First-principles data

Formula	System	Functional	Remark	O-H stretching frequency in the harmonic approximation [cm⁻¹]	O–H distance [Å]	H Bader charge [e]
interstitial hydrogen in low-density amorphous InGaZnO4 (4.75 g/cm³)	q = +1, hydroxyl site: O coordinated by Zn (2.05 Å), In (2.21 Å), In (2.37 Å), next O 2.0 Å away from H	DFT (r2SCAN)	a learned potential made the glass; this method's wavenumbers just missed their lab check	3433	0.981	0.59